Calculated properties

We ran DFT-r2SCAN on SiO2 (P41212) (α-cristobalite structure, in tension along [001], other stresses relaxed) (remark: past the first instability in r2SCAN) and found that its distance between the Si-O neighbours that the load stretches most (at 5% tensile strain) is 1.613 Å, its distance between the Si-O neighbours that the load stretches most (at 7.5% tensile strain) is 1.612 Å, its distance between the Si-O neighbours that the load stretches most (at 10% tensile strain) is 1.612 Å, its distance between the Si-O neighbours that the load stretches most (at 12.5% tensile strain) is 1.611 Å, its distance between the Si-O neighbours that the load stretches most (at 15% tensile strain) is 1.613 Å and its distance between the Si-O neighbours that the load stretches most (at 15.6% tensile strain) is 1.613 Å.